Calculated properties

When a defect pair of Mg substituting for Hf and Mg substituting for Hf in ferroelectric orthorhombic hafnium(IV) oxide (charge -1, spin 1/2, about C1 symmetry, nucleus: O with 1 O at 1.33 Å, 1 Mg at 2.06 Å and 1 Hf at 2.30 Å, with the most spin) is calculated with PBEsol on HSE06 geometries (remark: this charge is never the stable one; the electron may be partly the host's own), the isotropic part of the ¹⁷O hyperfine tensor is -18.2 MHz, the axial component of the ¹⁷O hyperfine tensor, (A∥ − A_iso)/2 is -70.1 MHz and the N↑ − N↓ in the atom's Voronoi cell is 0.412 electrons.

When the reaction C2H5* + H* → C2H6(g) (recombinative desorption) at two top atoms that face each other across a trough (In-C2H5 and P-H) on otherwise clean InP(110) surface (lateral cell area of 1.47 nm²) is calculated with rev-vdW-DF2//r²SCAN+rVV10 (remark: r2SCAN+rVV10 missed its lab check on barriers), the E_a is 0.96 eV and the backward barrier from the adsorbed products is 1.69 eV.

When a neutral Rh-site vacancy in cubic rhodium aluminide in Pm3̄m is calculated with RPBE on r²SCAN geometries (remark: not checked against measurements), the defect formation energy with the Rh chemical potential set to bulk Rh is 1.82 eV.

When a C atom (in C2H6N; bonded to 3 H and N; C-N 1.45 Å; one of 2 alike) of reacted Sn(NMe2)4 (split into C4H12N2Sn (on Al and N), C2H6N (on Al and N) and C2H6N (on Al)) on bare AlN(10-10) (coverage 0.59 per nm²) is calculated with PBEsol ΔSCF on r²SCAN+rVV10 geometries (remark: its lab check passed, but had no case like this; other products may be lower), the C 1s BE (vs. E_vac of the adsorbate-free surface, one-point calibration to experiment) is 290.51 eV.

When B diffusion along the Σ5 (001) twist grain boundary in fcc Ir is calculated with DFT (r2SCAN) (remark: this method missed its lab check), the segregation energy from the energetically most favorable site in bulk iridium (negative if exothermic) is -1.37 eV.

When the reaction Rh(acac)(cod)* + O* → Rh(acac)* + cyclo[CH(O)CH2CH2CHCHCH2CH2CH]* on Rh(111) precovered with 7.6 O per nm² (1.57 nm² cell, acac: acetylacetonate, cod: 1,5-cyclooctadiene) is calculated with rev-vdW-DF2 (remark: this method missed its lab check on clean surfaces' barriers; the layer rearranges into a higher form than its reference, and a lower one may exist; the layer has a lower arrangement that the search missed; the barrier may be too high, as the path starts above the reactants' lowest state; the search may have missed a lower arrangement of the layer; the barrier may be too low, as DFT didn't follow the whole path; DFT didn't follow the whole path), the E_TS − E_IS, with the reactants adsorbed separately as the initial state is 3.82 eV.

We ran rev-vdW-DF2 on the reaction SiH3CH3* → SiH2CH3* + H* on Si-terminated PtSi(011) (axes b < a < c) precovered with 3.8 CH3 per nm² (1.58 nm² cell) (remark: this method missed its lab check on clean surfaces' barriers) and found that its activation energy from the adsorbed reactant is 0.53 eV, its reverse activation energy relative to the separately adsorbed products is 1.80 eV and its E_a,app (from the gas-phase reactant) is 0.20 eV.

When an N vacancy (charge +3; 3.3 Å into the Al0.25Ga0.75N from the interface at the N face (000-1) of Al0.25Ga0.75N; nearest its centre are Al at 2.2 Å, Ga at 2.3 Å and Ga at 2.3 Å) in a stack of Si₃N₄/Al₀.₂₅Ga₀.₇₅N stack with interfaces on the polar Al₀.₂₅Ga₀.₇₅N faces is calculated with PBEsol on HSE06 geometries (remark: atoms' shifts narrowly missed their lab check; one small model of the interface), the defect-induced initial-state ΔE_B(Al 2p) for one atom at a distance of 2.2 Å from the defect center is 1.11 eV, the defect-induced Ga 2p core-level binding energy shift (initial-state approximation, mean of 2 atoms at 2.3 Å from the defect centre) is 1.59 eV, the defect-induced initial-state ΔE_B(Ga 2p) for one atom at a distance of 2.4 Å from the defect center is 1.82 eV, the defect-induced initial-state ΔE_B(N 1s) for one atom at a distance of 2.5 Å from the defect center is 1.81 eV, the defect-induced initial-state ΔE_B(N 1s) for one atom at a distance of 2.8 Å from the defect center is -0.55 eV and the defect-induced chemical shift of the nitrogen 1s binding energy (initial state, one atom, lower-valued of 2 environments at 3.1 Å from the defect centre) is 1.06 eV.

When the etch step (*Si)2(*SiI)SiI + H2O(g) → (*Si)2(*SiI)Si(OH) + HI(g) (H2O replacing I) on I-Si(100) surface (2×1, 1 I on each dimer atom) (1.18 nm² slab model) is calculated with HSE06-D3(BJ)//r²SCAN+rVV10 (remark: not checked against measurements; includes the strain of a crowded layer), the adsorption energy of the pre-reaction complex (negative if exothermic) is -0.17 eV, the relative energy of the separated products (separated reactants = 0) is 0.24 eV, the energy of reaction from infinitely separated reactants to surface-bound products prior to desorption is -0.16 eV and the desorption energy of the gas-phase product is 0.40 eV.

When gaseous SF5 (name: sulfur pentafluoride) is calculated with binary-encounter-Bethe (BEB) theory on G0W0 levels//ωB97X-D3(BJ) (remark: this method missed its lab check), the maximum of the total ionization cross section σ_ion(E) for electron collisions is 8.40 Å².

We ran r²SCAN on r²SCAN+rVV10 geometries on the adsorbed product of the step O-H* + ZnEt2 → O-ZnEt* + C2H6 on bixbyite-phase Y₂O₃(111) after hydroxylation, with 3.1 OH/nm² in bridging positions (θ = 0.52 nm⁻²) (remark: the product may have lower forms) and found that its ΔE_vac relative to the adsorbate-free surface is 0.33 eV.

When the reaction Ga(C2H5)2* → GaH(C2H5)* + C2H4(g) (β-hydride elimination; the group's β H atom goes to the Ga atom that bore the alkyl) at the two atoms of one dimer (Ge-Ga(C2H5)2 and Ge-H) on otherwise H-covered Si(001)-2×1, with its top layer of Ge (2.36 nm² cell) is calculated with transition-state theory on HSE06-D3(BJ)//r²SCAN+rVV10 with a ωB97M-V cluster correction (remark: not checked against measurements), the decadic logarithm of the unimolecular rate constant in s⁻¹ for barrier crossing at 400 °C is 1.8, the decadic logarithm of the unimolecular rate constant in s⁻¹ for barrier crossing at 600 °C is 4.2, the decadic logarithm of the unimolecular rate constant in s⁻¹ for barrier crossing at 800 °C is 5.7 and the decadic logarithm of the unimolecular rate constant in s⁻¹ for barrier crossing at 1000 °C is 6.8.

When the dissociation of adsorbed HCOOH into adsorbed HCOO and H on F-precovered Mo(321) (10.8 F atoms per nm²) (lateral cell area: 1.11 nm²) is calculated with RPBE//rev-vdW-DF2 (remark: not checked against measurements), the reaction energy relative to isolated adsorbed species, without coadsorbate interactions is -0.25 eV.

We ran TASK on a near-interface interstitial H atom in the SiO₂-on-GaN(11̄00) stack (0.1 Å inside a-SiO₂ from interface 1, coordinated by 1 O (q = +1) or 1 Si (q = -1)) (remark: one site in one model; a metastable level in HSE06; the H stays a proton, with its electrons on the stack's own atoms; its depth differs with its charge; the same calculation in HSE06 missed its lab check) and found that its E_t − E_v (+1/0), GaN is 2.98 eV.

We ran DD-r²SCAN on Fe on Ga's site next to P on N's site in wurtzite GaN in P63mc (in its lowest form at each charge) (remark: not checked against measurements) and found that its relaxation volume ΔV_rel of the 0 charge state is 14.7 Å^3, its dE_f/dε for biaxial strain in the (001) plane, tension positive, q = 0 is -315 meV/% and its strain coefficient of the formation energy for uniaxial stress along [100], tension positive, charge state q = 0 is -106 meV/%.

We ran RPBE + harmonic transition-state theory on rescaled r²SCAN geometries and vibrations on migration of the Br interstitial in trigonal tantalum heminitride in P3̄1m (direction of maximum diffusivity, which lies in the (001) plane) (remark: not checked against measurements; the lowest interstitial has a host atom off its site, which may take a high barrier to reach; in the undisturbed crystal it would dissolve less, bind to vacancies more strongly and perhaps move faster; the small cell strains the interstitial, raising its energy; the small cell strains the saddle, raising its energy; most of the impurity would be trapped at vacancies, so a measured diffusivity would be lower; reaching this path from the most stable site may cost more) and found that its log₁₀ D (D in m²/s) at 100 °C is -15.4, its log₁₀ D (D in m²/s) at 400 °C is -11.9, its log₁₀ D (D in m²/s) at 800 °C is -10.3, its Arrhenius activation energy E_a of diffusion at 400 °C is 0.58 eV and its log10 of the diffusion pre-exponential factor D_0 (m²/s) at 400 °C is -7.6.